Simulation summary

C13H9MnNO5 (space group Imma) was studied in r2SCAN+rVV10, where its average spin moment per Mn atom including induced moments equals 5 μB. monoclinic Ca$_{3}$BiP (space group C2/c) was studied in r2SCAN+rVV10, where its Bi-site V$_{zz}$ equals 8.51 ×10²¹ V/m², its EFG asymmetry parameter η at the Bi site equals 0.74, its Bi quadrupolar coupling constant C$_{Q}$ (absolute value) equals 86.8 MHz and its highest Bi NQR frequency equals 13.8 MHz. TlSeO3 (space group P21/c) was studied in r²SCAN, where its E_above_hull equals 0.0 meV atom⁻¹, its E$_{coh}$ per atom equals 3.48 eV/atom, its mass per unit volume equals 6.68 g/cc and its spin-orbit-corrected formation energy per atom equals -0.822 eV/atom. monoclinic AgCuOS (space group P2$_{1}$/m) was studied in r²SCAN, where its second-order elastic constant C$_{11}$ equals 193 GPa, its second-order elastic constant C$_{12}$ equals 82.3 GPa, its second-order elastic constant C$_{13}$ equals 55.6 GPa, its second-order elastic constant C$_{22}$ equals 123 GPa, its second-order elastic constant C$_{23}$ equals 44.2 GPa and its second-order elastic constant C$_{33}$ equals 90.3 GPa. Within r²SCAN, monoclinic La$_{3}$Sc$_{7}$Pt$_{4}$ (space group C2/m) is found to have a ΔE$_{f}$ of -0.81 eV/atom. Within r²SCAN, orthorhombic Mg$_{3}$RuGa$_{2}$ (space group Immm) is found to have a G of 39.7 GPa, a Young's modulus of elasticity of 102 GPa, a transverse contraction ratio of 0.28, a mass per unit volume of 4.90 g/cc, a bulk modulus under hydrostatic loading of 76.9 GPa and a universal anisotropy index (5G_V/G$_{R}$ + K$_{V}$/K$_{R}$ − 6) of 1.5. orthorhombic SrLaCuTeSe$_{2}$ (space group Cmcm) was studied in r2SCAN+rVV10, where its effective mass of electrons equals 0.73 m_0. Within r²SCAN, Pd6In2As (space group P-62m) is found to have a ρλ along the worst axis of 17.7 ×10⁻¹⁶ Ω m². Within r²SCAN, Ba6In2Ga (space group P42/mnm) is found to have a barium 5p occupation number per atom of 6.0, a barium 5p band centre (filled states only, Fermi level at zero) of -14.38 eV, an indium 5s occupation number per atom of 1.7, an indium 5s band centre (filled states only, Fermi level at zero) of -4.89 eV, an indium 5p occupation number per atom of 3.3 and an indium 5p band centre (filled states only, Fermi level at zero) of -0.82 eV. monoclinic RaHf(AsO$_{4}$)$_{2}$ (space group C2/m) was studied in r²SCAN, where its Ra-site V$_{zz}$ equals -23.0 ×10²¹ V/m², its EFG asymmetry parameter η at the Ra site equals 0.06, its Hf-site V$_{zz}$ equals -13.3 ×10²¹ V/m², its EFG asymmetry parameter η at the Hf site equals 0.27, its Hf quadrupolar coupling constant C$_{Q}$ (absolute value) equals 1085 MHz and its highest Hf NQR frequency equals 231 MHz. tetragonal La$_{3}$Sc (space group I4/mmm) was studied in r²SCAN, where its V/N equals 33.5 Å³/atom. rhombohedral double perovskite lanthanum nickel manganite was studied in r2SCAN+U, where its La-site V$_{zz}$ equals 7.39 ×10²¹ V/m², its EFG asymmetry parameter η at the La site equals 0.00, its La quadrupolar coupling constant C$_{Q}$ (absolute value) equals 36.8 MHz, its highest La NQR frequency equals 7.89 MHz, its Ni-site V$_{zz}$ equals -0.091 ×10²¹ V/m² and its EFG asymmetry parameter η at the Ni site equals 0.00. orthorhombic BaCoSi$_{2}$ (space group Pmmn) was studied in r²SCAN, where its ε$_{2}$ at 3 eV excluding the intraband (Drude) term equals 8.4 and its ε$_{2}$ at 5 eV excluding the intraband (Drude) term equals 7.3. orthorhombic Ti$_{11}$CuP$_{8}$ (space group Pbam) was studied in r²SCAN, where its N_3d(E$_{F}$) of Ti in states/(eV·Ti atom) equals 1.01, its N_3d(E$_{F}$) of Cu in states/(eV·Cu atom) equals 0.10 and its N_3p(E$_{F}$) of P in states/(eV·P atom) equals 0.062. CrSnO(BO3) (space group Pnma) was studied in r2SCAN+U, where its largest sphere-integrated spin magnetic moment equals 2.39 μB, its average spin splitting in the highest 1 eV of occupied states equals 0.054 eV, its splitting between spin-up and spin-down bands averaged over the bottom 1 eV of empty states equals 0.020 eV and its energy difference E$_{non}$-AM − E$_{AM}$ between the most stable non-altermagnetic and altermagnetic orders equals 0.3 meV per magnetic atom. Mg2ZrRh (space group I4/mmm) was studied in r²SCAN, where its absorption cross section per particle volume (C$_{abs}$/V) for a small sphere immersed in water, 400 to 700 nm equals 17 μm²/μm³ and its absorption cross section per particle volume (C$_{abs}$/V) for a small sphere immersed in water, 700 to 1350 nm equals 5.2 μm²/μm³. Within r2SCAN+rVV10, triclinic C$_{12}$H$_{9}$ClMnN$_{8}$ (space group P$\bar{1}$) is found to have a Bader partial charge averaged over Mn sites of 1.53 e, a Bader partial charge averaged over C sites of 0.18 e, a Bader partial charge averaged over N sites of -0.54 e, a Bader partial charge averaged over H sites of 0.10 e and a Bader partial charge averaged over Cl sites of -0.25 e. Within r²SCAN, YbNi4As2 (space group P42/mnm) is found to have a spectral width of the indefinite-permittivity range of 0.00 eV and a ⟨ε$_{2}$^inter⟩ (800–2500 nm) of 40. CaAgScTe3 (space group C2/m) was studied in r2SCAN+rVV10 shifted to the HSE06 gap, where its refractive index in the long-wavelength limit equals 3.11, its ion-clamped dielectric constant equals 9.69, its n at 589 nm equals 3.96, its Δn(λ → ∞) equals 0.090, its Δn at 589 nm equals 0.300 and its direct absorption onset at α = 1 μm⁻¹ equals 1.49 eV. CH3NH3C4H5O6 (space group P1) was studied in r2SCAN+rVV10, where its electron effective mass in a direction tilted 6 degrees from the c axis equals 5.4 m_0 and its electron effective mass m* along a direction tilted 9° from the reciprocal axis a* equals 7.2 m_0. Within HSE06, monoclinic CaVAs$_{2}$O$_{7}$ (space group P2$_{1}$/c) is found to have a calculated band gap E$_{g}$ of 3.74 eV. Within r²SCAN, orthorhombic AuGa (space group Cmcm) is found to have a Ga-site V$_{zz}$ of -7.44 ×10²¹ V/m², an EFG asymmetry parameter η at the Ga site of 0.84, a Ga quadrupolar coupling constant C$_{Q}$ (absolute value) of 30.8 MHz and a highest Ga NQR frequency of 17.1 MHz. orthorhombic MnNiGe (space group Pnma) was studied in r²SCAN, where its Bader partial charge averaged over Mn sites equals 0.77 e, its Bader partial charge averaged over Ni sites equals -0.30 e and its Bader partial charge averaged over Ge sites equals -0.47 e. Cu5Ga (space group P-62m) was studied in r²SCAN, where its R(450 nm) equals 59 %, its R(550 nm) equals 75 %, its R(633 nm) equals 84 % and its R(650 nm) equals 85 %.